Computed values

Q: What does HSE06-D3(BJ)//r2SCAN+rVV10 give for the reaction N-H* + SiH2I2 → N-SiH2I* + HI (first ligand exchange) on β-Si<sub>3</sub>N<sub>4</sub>(0001) terminated with 6.0 NH<sub>2</sub> and 6.0 NH groups per nm² (1.50 nm² surface cell) (remark: r2SCAN+rVV10 missed its lab check on barriers)?
A: The activation barrier (from the adsorbed state) is 0.23 eV, the transition-state energy (relative to the separated reactants) is -0.67 eV, the reverse barrier (from the adsorbed products) is 0.61 eV and the overall barrier (largest rise from any state to a later one, desorption included) is 1.01 eV.

Q: What does HSE06-D3(BJ)//r2SCAN+rVV10 give for the etch step (*Si)SiHF2 + HF(g) → *SiH + SiHF3(g) (HF breaking the last Si-Si back bond) on Si(111) with every top Si atom bearing a single H (1.15 nm² surface cell) (remark: r2SCAN+rVV10 missed its lab check on barriers)?
A: The activation barrier (from the adsorbed state) is 1.55 eV, the transition-state energy (relative to the separated reactants) is 1.30 eV and the reverse barrier (from the adsorbed products) is 2.66 eV.

Q: What does rev-vdW-DF2//r2SCAN+rVV10 give for the reaction SiH4(g) → SiH3* + H* (dissociative adsorption; SiH3 goes to the Ge atom and H to the Si atom) at the two atoms of one dimer (bare Si and bare Ge) on clean silicon (001) surface with a 2×1 reconstruction (2.36 nm² surface cell) (remark: r2SCAN+rVV10 missed its lab check on barriers)?
A: The activation barrier (from the adsorbed state) is 0.46 eV, the transition-state energy (relative to the separated reactants) is 0.03 eV, the reverse barrier is 1.70 eV and the overall barrier (largest rise from any state to a later one) is 0.46 eV.

Q: What does RPBE//r2SCAN+rVV10 give for the reaction O-H* + Hf(NEtMe)4 → O-Hf(NEtMe)3* + HNEtMe (first ligand exchange) on amorphous SiO<sub>2</sub> surface bearing 4.1 OH groups per nm² (1.45 nm² surface cell) (remark: r2SCAN+rVV10 missed its lab check on barriers; a barrierless path may exist; a lower path may exist; one patch of a glass that a learned potential made)?
A: The activation barrier (from the adsorbed state) is 0.20 eV, the transition-state energy (relative to the separated reactants) is 0.69 eV, the reverse barrier (from the adsorbed products) is 0.77 eV and the overall barrier (largest rise from any state to a later one, desorption included) is 0.69 eV.